[r²SCAN+rVV10 with PBEsol's Born charges and ε∞] anatase TiO2 with 2 W for Ti and 1 Ti vacancy in 16 formula units, lowest arrangement found, stress-free, space group C2, the ideal anatase cell's axes a ≤ b, single domain at 0 K and fixed strain (remark: this method missed its lab check): ΔD/(ε0 ΔE) along b between E = ±1 MV/cm = 56.1, field-induced polarization at 1 MV/cm along the b axis, for the stiffer field polarity = 4.87 μC/cm², energy stored per unit volume in a 1 MV/cm field along the stiffer of the ±b directions = 2.41 J/cm³, P_ind along b at 1 MV/cm (softer field polarity) = 4.88 μC/cm², Wst (1 MV/cm, E ∥ b, softer sense) = 2.43 J/cm³
[DFT (LDA)] Sr-substituted rocksalt CaO (1 Sr_Ca per 16-f.u. cell), stress-free, space group Im-3m, pseudocubic axes a ≤ b ≤ c, single domain at 0 K and fixed strain (remark: not checked against measurements): secant permittivity along c between ±1 MV/cm = 15.6, field-induced polarization at 1 MV/cm along the c axis = 1.29 μC/cm², stored energy density at 1 MV/cm along the c axis = 0.65 J/cm³
[DFT-PBEsol] rutile TiO2 with 1 Sb for Ti and 1 N for O in 16 formula units, lowest arrangement found, stress-free, space group Cm, the ideal rutile cell's axes a ≤ b, single domain at 0 K and fixed strain (remark: the same calculation in r2SCAN+rVV10 missed its lab check; functionals disagree on whether it's polar; seems to include a switch that may be irreversible; the cell is polar, so this may be a frozen ferroelectric's response; undoped rutile TiO2 comes out much too soft): secant permittivity along c between ±1 MV/cm = 325, P_ind (1 MV/cm, c axis, stiffer polarity) = 17.35 μC/cm², stored energy density at 1 MV/cm along c (stiffer field polarity) = 7.41 J/cm³, polarization change ΔP from 0 to 1 MV/cm along the softer of the ±c directions = 39.98 μC/cm², energy storage density at 1 MV/cm in the softer direction along the c axis = 7.56 J/cm³
[DFT (LDA)] P-doped anatase TiO2 (4 P on Ti sites and 1 Ti vacancy per 12 formula units), most stable of the configurations tested, unstressed P1 structure, axes as in ideal anatase with a ≤ b, single-domain constant-strain values at 0 K (remark: the same calculation in r2SCAN+rVV10 missed its lab check; the anatase cell is partly reconstructed): ΔD/(ε0 ΔE) along b between E = ±1 MV/cm = 24.6, field-induced polarization at 1 MV/cm along the b axis, for the stiffer field polarity = 2.02 μC/cm², energy stored per unit volume in a 1 MV/cm field along the stiffer of the ±b directions = 1.00 J/cm³, P_ind along b at 1 MV/cm (softer field polarity) = 2.16 μC/cm², Wst (1 MV/cm, E ∥ b, softer sense) = 1.09 J/cm³
[DFT-PBEsol] Cd-substituted rocksalt MgO (1 Cd_Mg per 16-f.u. cell), stress-free, space group Im-3m, pseudocubic axes a ≤ b ≤ c, single domain at 0 K and fixed strain (remark: not checked against measurements; r2SCAN+rVV10 misses the rise in permittivity seen in real (Be,Mg)O films): secant permittivity along c between ±1 MV/cm = 11.2, field-induced polarization at 1 MV/cm along the c axis = 0.91 μC/cm², stored energy density at 1 MV/cm along the c axis = 0.45 J/cm³
[DFT-PBEsol] rutile-structured TiO2 with Ti-site co-substitution of 1 La and 1 V per 16-f.u. supercell, most stable of the configurations considered, sp. gr. P1, a ≤ b (ideal rutile axes), single domain at 0 K, cell fixed at its stress-free shape and volume (remark: the same calculation in r2SCAN+rVV10 missed its lab check; the rutile cell is partly reconstructed; the rutile cell can't hold a distortion that may lower it; the cell is polar, so this may be a frozen ferroelectric's response; undoped rutile TiO2 comes out much too soft): secant permittivity along c between ±1 MV/cm = 217, P_ind (1 MV/cm, c axis, stiffer polarity) = 17.61 μC/cm², stored energy density at 1 MV/cm along c (stiffer field polarity) = 8.65 J/cm³, polarization change ΔP from 0 to 1 MV/cm along the softer of the ±c directions = 20.67 μC/cm², energy storage density at 1 MV/cm in the softer direction along the c axis = 10.70 J/cm³
[DFT-PBEsol] NaCl-type MgO supercell (16 f.u.) with 1 B and 1 Li substituting for Mg, lowest-energy ordering found, stress-free Cm structure, pseudocubic setting with a ≤ b ≤ c, clamped single-domain response at 0 K (remark: not checked against measurements; r2SCAN+rVV10 misses the rise in permittivity seen in real (Be,Mg)O films): secant permittivity along c between ±1 MV/cm = 10.8, field-induced polarization at 1 MV/cm along the c axis = 0.87 μC/cm², stored energy density at 1 MV/cm along the c axis = 0.43 J/cm³
[DFT-PBEsol] perovskite cell of 8 SrTiO3 units with co-substitution of 1 Sr by Ba and 1 Ti by Zr, one quasi-random cell, stress-free, space group R3, pseudocubic axes a ≤ b ≤ c, single domain at 0 K and fixed strain (remark: the same calculation in r2SCAN+rVV10 missed its lab check; seems to include a switch that may be irreversible; the cell is polar, so this may be a frozen ferroelectric's response; omits the quantum motion that keeps real SrTiO3 non-polar): secant permittivity along c between ±1 MV/cm = 240, P_ind (1 MV/cm, c axis, stiffer polarity) = 5.78 μC/cm², stored energy density at 1 MV/cm along c (stiffer field polarity) = 2.68 J/cm³, polarization change ΔP from 0 to 1 MV/cm along the softer of the ±c directions = 36.63 μC/cm², energy storage density at 1 MV/cm in the softer direction along the c axis = 9.57 J/cm³
[r²SCAN+rVV10 with PBEsol's Born charges and ε∞] perovskite cell of 8 BaTiO3 units with co-substitution of 6 Ba by La and 6 Ti by Al, one quasi-random cell, stress-free, space group Ama2, pseudocubic axes a ≤ b ≤ c, single domain at 0 K and fixed strain (remark: not checked against measurements): large-signal εr (E ∥ a, ±1 MV/cm) = 39.0, induced polarization P_ind (1 MV/cm, E ∥ a) = 3.36 μC/cm², Wst (1 MV/cm, E ∥ a) = 1.69 J/cm³
[DFT (LDA)] anatase-phase TiO2 with 1 Ti replaced by Sc and 1 O replaced by Cl in a cell of 16 formula units, lowest-energy configuration located, no residual stress, space group Pm, ideal anatase a ≤ b, single domain, 0 K, constant-strain (clamped) conditions (remark: the same calculation in r2SCAN+rVV10 missed its lab check; the cell is polar, so this may be a frozen ferroelectric's response): ΔD/(ε0 ΔE) along b between E = ±1 MV/cm = 57.1, b-axis polarisation at 1 MV/cm relative to zero field = 4.96 μC/cm², volumetric capacitive energy density at 1 MV cm⁻¹ along b = 2.47 J/cm³
[DFT (LDA)] 16-formula-unit anatase TiO2 supercell with 1 S substituted for O, stress-free, space group Pm, the ideal anatase cell's axes a ≤ b, single domain at 0 K and fixed strain (remark: the same calculation in r2SCAN+rVV10 missed its lab check; functionals give different space groups; the cell is polar, so this may be a frozen ferroelectric's response): ΔD/(ε0 ΔE) along b between E = ±1 MV/cm = 71.2, b-axis polarisation at 1 MV/cm relative to zero field = 6.22 μC/cm², volumetric capacitive energy density at 1 MV cm⁻¹ along b = 2.95 J/cm³
[r²SCAN+rVV10 with PBEsol's Born charges and ε∞] anatase cell of 8 TiO2 units with 2 La and 1 W occupying Ti positions, most stable of the configurations tested, unstressed P1 structure, axes as in ideal anatase with a ≤ b, single-domain constant-strain values at 0 K (remark: this method missed its lab check; the anatase cell is probably only metastable; the anatase cell is partly reconstructed; another form of the cell is lower in this method): large-signal εr (E ∥ a, ±1 MV/cm) = 24.6, induced polarization P_ind (1 MV/cm, E ∥ a, stiffer sense) = 2.09 μC/cm², dielectric energy density under 1 MV/cm applied in the less polarizable sense along a = 1.03 J/cm³, a-axis polarisation induced by a field of 1 MV/cm in the more polarisable sense = 2.10 μC/cm², energy storage density at 1 MV/cm along the a axis, in the softer sense = 1.04 J/cm³
[DFT (LDA)] Ruddlesden-Popper Sr5Ti4O13 with 1 La for Sr and 1 Al for Ti in 2 formula units, lowest arrangement found, stress-free, space group C2, the ideal Ruddlesden-Popper cell's axes a ≤ b, single domain at 0 K and fixed strain (remark: the same calculation in r2SCAN+rVV10 missed its lab check; functionals disagree on whether it's polar; the cell is polar, so this may be a frozen ferroelectric's response; its symmetry isn't settled): large-signal εr (E ∥ a, ±1 MV/cm) = 106, induced polarization P_ind (1 MV/cm, E ∥ a) = 9.29 μC/cm², Wst (1 MV/cm, E ∥ a) = 3.97 J/cm³
[DFT-PBEsol] rock-salt (B1) MgO in which 4 Mg are replaced by Al and 2 Mg are removed, per 16 formula units, most stable ordering found, relaxed to zero stress, space group C2/m, pc axes ordered a ≤ b ≤ c, single domain at 0 K, clamped lattice (remark: not checked against measurements; r2SCAN+rVV10 misses the rise in permittivity seen in real (Be,Mg)O films): large-signal εr (E ∥ a, ±1 MV/cm) = 32.6, induced polarization P_ind (1 MV/cm, E ∥ a) = 2.80 μC/cm², Wst (1 MV/cm, E ∥ a) = 1.36 J/cm³
[DFT (LDA)] perovskite BaZrO3 with 1 Zn for Zr and 1 O vacancy in 8 formula units, lowest arrangement found, stress-free, space group Cm, pseudocubic axes a ≤ b ≤ c, single domain at 0 K and fixed strain (remark: not checked against measurements; the cell is polar, so this may be a frozen ferroelectric's response): secant permittivity along c between ±1 MV/cm = 43.3, P_ind (1 MV/cm, c axis, stiffer polarity) = 3.72 μC/cm², stored energy density at 1 MV/cm along c (stiffer field polarity) = 1.84 J/cm³, polarization change ΔP from 0 to 1 MV/cm along the softer of the ±c directions = 3.77 μC/cm², energy storage density at 1 MV/cm in the softer direction along the c axis = 1.87 J/cm³
[DFT (LDA)] superlattice of alternating (001) layers of perovskite CaTiO3 and CaHfO3, 1/1 stacking of cation planes, stress-free, space group P21, pseudocubic axes a ≤ b, single domain, 0 K, fixed strain (remark: the same calculation in r2SCAN+rVV10 missed its lab check; the cell is polar, so this may be a frozen ferroelectric's response; r2SCAN+rVV10 overestimates undoped CaTiO3's permittivity): out-of-plane εr between E = ±1 MV/cm = 39.8, field-induced out-of-plane polarization at 1 MV/cm = 3.44 μC/cm², stored energy density at an out-of-plane field of 1 MV/cm = 1.71 J/cm³